## S2 Se4 Zr3 [R3]
rVV10 results
bulk modulus: 36 GPa

## CrRe3Fe2Al2 [Fmmm]
PBEsol results
bulk modulus: 274 GPa

## ordered Sc0.5Ga0.5YN2 [Cmmm]
PET-OMAD-S (machine-learned potential) results
bulk modulus: 166 GPa

## Au2 Ta3 [I4/mmm]
PBEsol results
bulk modulus: 216 GPa

## Cd1 Pb4 Se5 [R-3m]
PET-OMAD-S (machine-learned potential) results
bulk modulus: 51 GPa

## Ca1 Cu2 Ga2 Sc1 [P-3m1]
HSE12 results
bulk modulus: 66 GPa

## Ag1 Pt1 [P-6m2]
r2SCAN results
bulk modulus: 180 GPa

## Ge2 Ir1 La1 Mg1 [I-4m2]
PET-MAD-S 1.6 (machine-learned potential) results
bulk modulus: 93 GPa

## Ga3 Pd1 Sr2 [P-6m2]
PBEsol results
bulk modulus: 50 GPa

## ordered Ga0.2Al0.8P0.8Sb0.2 [R3m]
PET-OMat-S (machine-learned potential) results
bulk modulus: 70 GPa

## ZnTa2O6 [Imm2]
PBEsol results
bulk modulus: 185 GPa

## Al1 As1 Ga2 P2 [Imm2]
GFN1-xTB (tight binding) results
bulk modulus: 64 GPa

## P2 Pb1 Zn1 [P-4m2]
PBEsol results
bulk modulus: 65 GPa

## MgAg4Sn [F-43m]
HSE06 results
bulk modulus: 73 GPa

## ordered Sc0.5In0.25Al0.25N [Cmmm]
PET-OMAD-S+D3(BJ) (machine-learned potential) results
bulk modulus: 200 GPa

## Ir1 Sc1 Sn1 [F-43m]
rev-vdW-DF2 results
bulk modulus: 122 GPa

## Ti3VSi4 [Pmmm]
PBEsol results
bulk modulus: 150 GPa

## As1 Li1 O1 Sr2 [P4/mmm]
SevenNet-0+D3(BJ) (machine-learned potential) results
bulk modulus: 57 GPa

## Nb2 Ti3 Zn1 [Cmmm]
PBEsol results
bulk modulus: 133 GPa

## Ga1 Ir2 Zr1 [I4/mmm]
PBEsol results
bulk modulus: 231 GPa

## Cd3 Mg2 Se4 Te2 Zn1 [P1]
PBEsol results
bulk modulus: 48 GPa

## O1 Sr1 [P63/mmc], started as wurtzite
PET-OMAD-S (machine-learned potential) results
bulk modulus: 74 GPa
lab value: O1 Sr1 (Fm-3m): bulk modulus 88 GPa (ultrasonics)

## Ag2 Ca1 Ga1 Ge1 [I4mm]
HSE06 results
bulk modulus: 65 GPa

## P1 Se1 Ta1 [Immm]
SevenNet-0 (machine-learned potential) results
bulk modulus: 133 GPa

## Ca4 Sc1 Se6 Y1 [C2/m]
MACE-MPA-0 (machine-learned potential) results
bulk modulus: 56 GPa

## Cu1 Pd5 Ti2 [I4/mmm]
PBEsol results
bulk modulus: 197 GPa

## Cd1 Cu2 S2 Sn1 Te2 [C2]
PBEsol results
bulk modulus: 61 GPa

## As1 Br1 Se1 [P3m1]
rev-vdW-DF2 results
bulk modulus: 29 GPa

## ordered In0.5Ga0.5S0.25Te0.5Se0.25 [Pm]
PET-MAD-S 1.6+D3(BJ) (machine-learned potential) results
bulk modulus: 27 GPa

## Cd1 I4 Na2 [I-42m]
PET-OMat-S (machine-learned potential) results
bulk modulus: 4 GPa

## ordered Zn0.8Cd0.2S0.6Te0.4 [P1]
PBEsol results
bulk modulus: 62 GPa

## Al2 Cs2 P2 S1 [C2/m]
PET-OMat-S (machine-learned potential) results
bulk modulus: 25 GPa